formula & case & theory & remark & Nb character of the CBM [%] & exchange splitting of the conduction band minimum (minority minus majority spin) [eV] \\
\hline
β-Ga2O3 (C2/m) with Nb on 1.67% of the Ga sites (6.3×10²⁰ cm⁻³) & periodic array of neutral dopants, site beside 6 O, at the undoped r2SCAN lattice, site symmetry m, no spin-orbit coupling & LAK on r2SCAN geometries & not checked against measurements; dopant states pin the Fermi level, so the carrier count is an estimate & 1.0 & -0.001 \\
rutile GeO₂ (P42/mnm) doped with Nb on 2.08% of the Ge sites (7.5×10²⁰ cm⁻³) & regularly spaced neutral dopants, constrained to the pristine r2SCAN cell, no SO coupling & LAK on r2SCAN geometries & not checked against measurements & 0.2 & 0.003 \\